First-principles data

- TlV5S8 (Cm): DFT-r2SCAN average on-site harmonic force constant for thallium 19 N/m, average on-site harmonic force constant for vanadium 161 N/m, average on-site harmonic force constant for sulfur 141 N/m
- Al2 Ba3 Sn2 (Immm, No. 71): DFT-r2SCAN average on-site harmonic force constant for barium 47 N/m, average on-site harmonic force constant for aluminum 85 N/m, average on-site harmonic force constant for tin 72 N/m
- Cl4 Cs2 I2 Pd1 (I4/mmm, No. 139): r²SCAN+rVV10 average on-site harmonic force constant for cesium 21 N/m, average on-site harmonic force constant for palladium 243 N/m, average on-site harmonic force constant for iodine 49 N/m, average on-site harmonic force constant for chlorine 79 N/m
- BaMg2V2O8 (R-3): DFT-r2SCAN average on-site harmonic force constant for barium 64 N/m, average on-site harmonic force constant for magnesium 163 N/m, average on-site harmonic force constant for vanadium 816 N/m, average on-site harmonic force constant for oxygen 247 N/m
- Ga4 Ir4 Sr3 (I-43m, No. 217): DFT-r2SCAN average on-site harmonic force constant for strontium 69 N/m, average on-site harmonic force constant for iridium 184 N/m, average on-site harmonic force constant for gallium 132 N/m
- Cl6 K1 Mg1 Ti1 (C2/c, No. 15): r²SCAN+U+rVV10 average on-site harmonic force constant for potassium 34 N/m, average on-site harmonic force constant for magnesium 93 N/m, average on-site harmonic force constant for titanium 181 N/m, average on-site harmonic force constant for chlorine 73 N/m
- rutile NiF2: r²SCAN+U average on-site harmonic force constant for nickel 238 N/m, average on-site harmonic force constant for fluorine 133 N/m
- Ba1 Bi1 Ga1 O4 (P21/m, No. 11): DFT-r2SCAN average on-site harmonic force constant for barium 90 N/m, average on-site harmonic force constant for bismuth 278 N/m, average on-site harmonic force constant for gallium 372 N/m, average on-site harmonic force constant for oxygen 179 N/m
- MoF4 (P1): r²SCAN+U+rVV10 average on-site harmonic force constant for molybdenum 565 N/m, average on-site harmonic force constant for fluorine 161 N/m
- Br5 P1 Sr4 (C2/m, No. 12): r²SCAN+rVV10 average on-site harmonic force constant for strontium 78 N/m, average on-site harmonic force constant for phosphorus 97 N/m, average on-site harmonic force constant for bromine 44 N/m
- Al1 Mo1 O6 Sc2 (R3, No. 146): r²SCAN+U average on-site harmonic force constant for scandium 254 N/m, average on-site harmonic force constant for aluminum 266 N/m, average on-site harmonic force constant for molybdenum 384 N/m, average on-site harmonic force constant for oxygen 216 N/m
- Cs2 Mo3 O10 (C2/c, No. 15): DFT-r2SCAN average on-site harmonic force constant for cesium 29 N/m, average on-site harmonic force constant for molybdenum 836 N/m, average on-site harmonic force constant for oxygen 262 N/m